Calculations on a P_Sb center in Ga7As5Sb2 (space group Imm2, No. 44) (1 in 4) with HSE06 yield a calculated largest gap near E_F of 0.898 eV and a calculated energy of the lowest unoccupied state relative to the highest occupied state of 0.898 eV. Calculations on the (010) surface of CdZn3Te4 (space group Cm) (4.4 Å film) with HISS+SOC yield an ionisation energy of 6.06 eV. Calculations on the KYO2 (11-20) surface (space group P63/mmc, No. 194) (5.1 Å film) with PBEsol yield an ionisation energy of 2.99 eV. With PBEsol, we obtain for MnFe7 (space group Cmmm) (remark: without LO-TO splitting) a highest Γ-point phonon frequency of 337 cm⁻¹. Calculations on an As_Bi center (site 1 of 3) in HfZr3Bi4 (space group Pmmn, No. 59) (1 in 16) with r2SCAN yield a density of states within about 0.4 eV of the Fermi energy of 0.537 states/eV per atom. Calculations on a Sc_i^0 center in Sc5Se8 (space group C2/m, No. 12) (26-atom cell, Se-rich) with r2SCAN yield a ΔE_f of -0.30 eV. Calculations on La2Ni4GaSi3 (space group P-4m2) with TM yield a density of states within about 0.4 eV of the Fermi energy of 0.711 states/eV per atom. With HSEsol, we obtain for HfZrCS (space group P63mc, No. 186) a density of states within about 0.4 eV of the Fermi energy of 0.177 states/eV per atom. Calculations on a Co_Pd^0 center in PdPtCo2Ge2 (space group P4mm, No. 99) (24-atom cell) with PBEsol yield a density of states within about 0.4 eV of the Fermi energy of 0.986 states/eV per atom, a spin polarization near the Fermi level of -46.61 %, a total spin magnetic moment of the cell of 5.531 μB and a largest on-site spin moment of 1.295 μB. With r2SCAN, we obtain for a Va_Ir^0 center in V6IrAl (space group Pm-3, No. 200) (32-atom cell) a density of states within about 0.4 eV of the Fermi energy of 1.028 states/eV per atom. With PBEsol, we obtain for Ba3Mg5ZnSb6 (space group P31m, No. 157) an orientationally averaged effective hole mass (harmonic average) of 0.210 m0 and a mixing enthalpy with respect to P-3m1 BaZn2Sb2 and P-3m1 BaMg2Sb2 of 5.827 meV atom⁻¹. Calculations on a neutral Ir-on-V antisite (site 2 of 2) in V2Ir3Pt3 (space group P-6m2) (24-atom cell, from the pure elements) with PBEsol yield a ΔE_f of 2.56 eV. Calculations on a Pb_Bi center in Sr5Ga5Bi (space group P-6m2, No. 187) (1 in 4) with HSE06 yield an energy of substitution of 0.61 eV. Calculations on InGa3As3Sb (space group P3m1, No. 156) with SOGGA yield a calculated energy of the lowest unoccupied state relative to the highest occupied state of 0.000 eV. Calculations on the Pd3Au2Al (010) surface (space group Cmmm, No. 65) (6.2 Å film) with r2SCAN yield a mean nearest-neighbour (NN) spacing of 2.658 Å, a film thickness t from the outermost nuclear positions of 4.322 Å and a min. internuclear distance of 2.595 Å. Calculations on Mg substituting for In (site 2 of 6) in In6Ga2As7Sb (space group Cm) (1 in 18) with HSE06 yield a calculated energy of the lowest unoccupied state relative to the highest occupied state of 0.000 eV.